Calculated properties

Formula  Space group  Theory  Calculated density [g/cm^3]  Energy relative to the most stable decomposition products [meV per atom]  Electronic DOS g(E_F) [per eV per atom]
TbRhSb  Pnma  r²SCAN+rVV10  10.12  -58  0.47